crystal & space group & system & functional & remark & result \\
\hline
ZnGeF$_{4}$ & No. 2 & - & r2SCAN meta-GGA & - & atomic volume 14.0 Å³/atom \\
LiY & No. 164 & - & r2SCAN meta-GGA & - & E$_{f}$ 0.10 eV atom⁻¹ \\
Li$_{8}$Mn$_{3}$Sn$_{4}$O$_{15}$ & No. 12 & - & r2SCAN+U & - & atomic volume 10.2 Å³/atom \\
Zn$_{2}$Nb$_{2}$Te$_{5}$ & No. 194 & - & r2SCAN+rVV10 & - & calculated energy gap 0.00 eV \\
MgCoGe & Pnma & - & r2SCAN meta-GGA & - & net spin moment 0.00 μB per atom \\
CoSi$_{2}$Bi & No. 59 & - & r2SCAN+rVV10 & - & atomic volume 18.4 Å³/atom \\
pyrochlore Y2Hf2O7 & Fd-3m & - & HSE06 hybrid DFT & - & calculated direct gap E$_{g}$^dir 4.80 eV \\
La$_{3}$Sn & No. 221 & - & r2SCAN meta-GGA & - & density ρ 6.91 g cm⁻³; ΔE vs. competing phases -1 meV/atom; atomization energy per atom 4.31 eV atom⁻¹; density of states at the Fermi level 1.26 per eV per atom \\
InAlSn & No. 143 & - & PET-MAD, harmonic, on a structure that the potential relaxed and DFT didn't & - & MLIP-predicted lowest ω$_{opt}$(Γ) (< 0 if imaginary) -6 cm⁻¹; ω$_{max}$(Γ) (MLIP, no LO-TO splitting) 337 cm⁻¹; lowest vibrational wavenumber among modes that double the unit cell (machine-learned force field, negative when imaginary) -32 cm⁻¹; most negative phonon frequency (MLIP, 0 if no imaginary modes) -32 cm⁻¹; phonon ω$_{max}$ (MLIP) 372 cm⁻¹ \\
Cu$_{4}$AuPO$_{4}$ & No. 2 & - & r2SCAN+rVV10 & - & density ρ 7.78 g cm⁻³; ΔE vs. competing phases 48 meV/atom; atomization energy per atom 4.60 eV atom⁻¹ \\
Zr$_{3}$Ti$_{2}$Mn$_{3}$ & No. 160 & - & r2SCAN meta-GGA & - & density ρ 6.15 g cm⁻³; ΔE vs. competing phases 29 meV/atom; atomization energy per atom 4.58 eV atom⁻¹; density of states at the Fermi level 0.87 per eV per atom \\
Cu$_{3}$FeSc$_{2}$Rh$_{2}$O$_{9}$ & No. 187 & - & r2SCAN+U & the magnetic order is undecided & largest local moment 3.73 Bohr magnetons; saturation magnetization 0.00 T \\
CoRhBi2 & P-3m1 & - & r2SCAN+rVV10 & - & density ρ 11.73 g cm⁻³; ΔE vs. competing phases 226 meV/atom; atomization energy per atom 3.92 eV atom⁻¹; density of states at the Fermi level 0.63 per eV per atom \\
Cd$_{2}$Ga$_{3}$P$_{3}$Se$_{2}$ & No. 44 & - & r2SCAN+rVV10 & - & calculated energy gap 1.50 eV \\
Ti$_{2}$NbO$_{5}$ & No. 29 & - & r2SCAN+U & the magnetic order is undecided & largest local moment 0.63 Bohr magnetons; saturation magnetization 0.00 T; E(lowest non-FM order) − E(FM) 0.0 meV per magnetic atom \\
Bi2GeSe5 & P21/c & - & r2SCAN meta-GGA & - & density ρ 5.91 g cm⁻³; ΔE vs. competing phases 2 meV/atom; atomization energy per atom 3.02 eV atom⁻¹ \\
BaAu2NbS4 & I4/mmm & - & r2SCAN meta-GGA & - & atomic volume 27.9 Å³/atom \\
ZnGa$_{6}$PbAs$_{8}$ & No. 216 & - & r2SCAN meta-GGA & - & atomic volume 23.7 Å³/atom \\
CaAlSi4N7 & P63mc & (10-10) surface & r2SCAN meta-GGA & - & surface energy σ 2.35 J m⁻² \\
ZnTi$_{5}$N$_{6}$ & No. 12 & - & r2SCAN meta-GGA & - & atomic volume 9.5 Å³/atom \\
L21 Mn$_{2}$TiAl & - & (210)-oriented surface & r2SCAN meta-GGA & - & vacuum work function 3.87 eV \\
Co2Be & I4/mcm & - & r2SCAN meta-GGA & - & largest local moment 1.75 Bohr magnetons; saturation magnetization 1.31 T; modulus of the electron spin polarization P(E$_{F}$) 56 %; E(lowest non-FM order) − E(FM) 75 meV per magnetic atom \\
VOI & No. 59 & bands: r2scan & r2SCAN meta-GGA & - & W (frontier d-orbital bandwidth) 2.30 eV; maximum hopping amplitude t$_{max}$ of the frontier d bands 0.175 eV; energy spread of the frontier d-orbital levels 0.36 eV \\
CoFeIn$_{2}$O$_{6}$ & No. 156 & - & r2SCAN+U & - & density ρ 6.34 g cm⁻³; ΔE vs. competing phases 66 meV/atom \\